tetragonal barium metatitanate (P4mm), carbon incorporated on the titanium sublattice (C_Ti) by HSE06 (remark: the perfect host is probably unstable at 0 K) -> no-phonon line energy for electron trapping by the defect in charge state +4 2.92 eV, relaxation energy for electron capture in charge state +4 1.45 eV, mean phonon energy ħω for electron capture at q = +4 138 meV, classical barrier for electron capture by multiphonon emission at a center of charge +4 0.38 eV, peak emission energy Eem for electron capture at charge +4 (if radiative) 1.48 eV, emission FWHM at 300 K for electron capture in charge state +4 1.06 eV
pristine Pt(111), reaction Hf(NMe2)4 → C8H23HfN4* + H* (by C-H scission; Hf(NMe2)4 = tetrakis(dimethylamido)hafnium) at a full inhibitor layer of 3-hexyne (bound by hexyne → C6H9* + ½ H2; 3.0 per nm²), surface cell area 1.67 nm² by r²SCAN+rVV10 (remark: not checked against measurements; a product has no bond to the surface, and might desorb) -> ΔE_rxn (separated reactants → adsorbed products) 0.27 eV
clean RuAl(110) surface after uptake of 1.0 H atoms/nm², 1.00 nm² supercell by rev-vdW-DF2//r²SCAN+rVV10 (remark: r2SCAN+rVV10 missed its lab check on level shifts; r2SCAN+rVV10's magnetism here may be an artefact) -> WF 4.93 eV, ΔWF vs. unmodified surface 0.01 eV
methyl-terminated amorphous SiO2 with residual OH (2.8 Si-CH3 and 1.4 OH per nm²), a model of SiOCH, bis(cyclopentadienyl)ruthenium adsorbed, surface cell area 1.45 nm² by r²SCAN+rVV10 (remark: one patch of a glass that a learned potential made; the slab may have a lower form) -> shortest ruthenium–hydrogen distance, from the molecule to the surface 2.63 angstrom, net Bader charge of the adsorbed molecule 0.05 e
amorphous mixed oxide of indium, gallium and zinc in the atomic proportions 3:1:2, O atom (neighbours Zn at 1.95 Å (which has 4 O), Zn at 2.15 Å (4 O), In at 2.15 Å (5 O), In at 2.26 Å (5 O); 2.6 Å from the defect) at an O vacancy holding one H (charge +1; as H on metal; the missing O was bonded to 1 In and 3 Zn; nearest metals Zn at 2.0 Å, In at 2.1 Å, Zn at 2.4 Å, Zn at 2.5 Å and Zn at 3.4 Å) by HSE06 on r²SCAN geometries (remark: such values missed their lab check; a learned potential made the glass) -> C_Q(¹⁷O) 2.92 MHz, asymmetry ηQ of the quadrupole coupling tensor 0.84
zinc-blende ZnSe, tungsten at an interstitial site (W_i) by r²SCAN (remark: the spin is unsure; a lower state may be missing) -> no. of unpaired electrons for defect charge +3 3, no. of unpaired electrons for defect charge +2 2, no. of unpaired electrons for defect charge +1 1, no. of unpaired electrons for defect charge 0 0.0, local magnetic moment on the W atom in charge state +3, within its PAW sphere 2.32 μ_B, local magnetic moment on the W atom in charge state +2, within its PAW sphere 1.56 μ_B
4H-carborundum, fluorine–nitrogen complex (F_C–N_C), 4H polytype, charge +1, spin 1/2, on the hexagonal site of C and the quasi-cubic site of C, about C1 symmetry, nucleus: F with 1 Si at 1.61 Å, part of the defect, 2.24 Å from the atom with the most spin by DD-PBE0 on HSE06 geometries (remark: this charge is never the stable one) -> a_iso(¹⁹F) 215 MHz, anisotropic ¹⁹F hyperfine constant b (A∥ = a + 2b) 44.0 MHz, net unpaired spin inside the atomic Voronoi polyhedron 0.051 electrons
InGaZnO4 quenched into the amorphous state at 3 K ps⁻¹, Ga atom (bonded to 4 O; 2.80 Å from the defect) at interstitial H (charge -1; as H on metal; nearest metals In at 1.9 Å, In at 2.0 Å, Ga at 2.7 Å, Ga at 2.8 Å and Zn at 3.0 Å) by LAK on r²SCAN geometries (remark: such values missed their lab check; a learned potential made the glass; usually not the lowest form at this charge) -> ⁷¹Ga quadrupole coupling C_Q (eQV_zz/h) 22.9 MHz
Si(001)-2×1 surface without adsorbates, band of the twist of SiH2 bonded to two Ge (one mode per cell) at the reacting site after the step SiH2(g) → SiH2* (at neighbouring atoms of two dimers in one row (bare Ge and bare Ge)), 2.4 nm² surface cell by rev-vdW-DF2 (remark: not checked against measurements; the product may have lower forms) -> out-of-plane IR intensity per cell 0.0 km/mol
(-111) facet of monoclinic HfO2 hydroxylated to 2.3 terminal and 2.3 bridging OH sites per nm², band of the rock of CH3 bonded to C (mixed with the C-C stretch of CH3 bonded to C; the lower in wavenumber of 2 such; one mode per cell) at the reacting site after the step OH* + EtSH → SEt* + H2O, 1.3 nm² surface cell by r²SCAN+rVV10 (remark: such values missed their lab check in r2SCAN+rVV10; the product may have lower forms) -> harmonic wavenumber 986 cm⁻¹, ν̃_harm with H replaced by ²H 770 cm⁻¹
interstitial H at the coincidence interface of NiAl(110) with two sheets of graphene, 1.04 nm² per solute atom, 9:20 coincidence of surface unit cells, 30° in-plane rotation, strain in graphene of 0.8% and -1.2% by r²SCAN+rVV10 (remark: not checked against measurements; an idealized interface, with no sites tried inside the graphene) -> E_seg^FS, interstitial solute from bulk NiAl to the NiAl fracture surface (negative = bound) -1.21 eV
Re(0001) + 1.0 F nm⁻² (terrace), etch step *ReF2 + *F → ReF3(g) (the Re is an adatom, and takes F from the terrace), 1.05 nm² supercell by r²SCAN+rVV10 (remark: not checked against measurements; the open-shell product is less sure) -> highest overall barrier between any state and a later state, with the desorption step counted 5.17 eV